Computed values

PW91 run on CuFe2Co2Ni7 intermetallic [P-4m2] finished: density of states within about 0.4 eV of the Fermi level = 0.964 states/eV per atom, spin polarisation near the Fermi level = -54.93 %, largest spin moment on one atom = 2.657 μB
PBE+D3(BJ) run on Zr2TiSnS8 [P2/m] finished: density of states within about 0.4 eV of the Fermi level = 0.127 states/eV per atom
PBE+D3(BJ) run on Li [Im-3m], relaxed from I-43d finished: density of states within about 0.4 eV of the Fermi level = 0.450 states/eV per atom, energy relative to the bcc structure = 0.25 meV/atom
DFT (PBEsol) run on TiV2NbO8 [Cmmm] finished: density of states within about 0.4 eV of the Fermi level = 0.447 states/eV per atom, spin polarisation near the Fermi level = 84.67 %, largest spin moment on one atom = 1.020 μB
DFT (r2SCAN) run on lead tin sulfide (Pb3Sn2S7) [I4/mmm] (remark: doubtful) finished: density of states within about 0.4 eV of the Fermi level = 0.160 states/eV per atom
revTPSS run on Ag11CuSn4 intermetallic [Pmm2] (remark: doubtful: the k-mesh, or the interpolation on it, may be too coarse) finished: density of states within about 0.4 eV of the Fermi level = 0.255 states/eV per atom
PW91 run on Fe [I4/mmm] finished: density of states within about 0.4 eV of the Fermi level = 1.258 states/eV per atom, largest spin moment on one atom = 1.530 μB [expt.: Fe (γ, Fm-3m): ordered moment 0.7 μB (for Fe, neutron diffraction)]
DFT (r2SCAN) run on RbFe2Bi2 [I4/mmm], no spin finished: density of states within about 0.4 eV of the Fermi level = 1.170 states/eV per atom
AM05 run on Mn2CoNi intermetallic [Pmmm], (001) in-plane biaxial strain of +1% finished: density of states within about 0.4 eV of the Fermi level = 1.314 states/eV per atom, largest spin moment on one atom = 2.213 μB
DFT (PBE) run on YCu4Al8 [I4/mmm], -3% uniaxial strain along [110] finished: density of states within about 0.4 eV of the Fermi level = 0.279 states/eV per atom, energy relative to the unstrained cell = 7.611 meV/atom, uniaxial stress, positive in tension = -5.380 GPa
DFT (PBEsol) run on tungsten tin sulfide (WSnS4) [Imma], (001) in-plane biaxial strain of -3% finished: density of states within about 0.4 eV of the Fermi level = 0.399 states/eV per atom, energy relative to the unstrained cell = 10.96 meV/atom, mean in-plane stress, positive in tension = -2.606 GPa
DFT (r2SCAN) run on S7SeV4 [R3m], constrained to the Hf4S7Se lattice finished: density of states within about 0.4 eV of the Fermi level = 0.515 states/eV per atom, spin polarisation near the Fermi level = 86.98 %, largest spin moment on one atom = 1.391 μB